Calculated properties

gaseous Fe(C2H4)(CO)4, name: tetracarbonyl(ethylene)iron
functional: ωB97X-D3(BJ)
min. Fe-C distance (centre to ligand): 1.799 Å
longest Fe–C distance from the central atom to a ligand: 2.082 Å
min ∠C-Fe-C: 91 °
∠(C–Fe–C)_max: 176 °
smallest C-Fe-C2H4 angle: 88 degrees
largest C-Fe-C2H4 angle: 123 degrees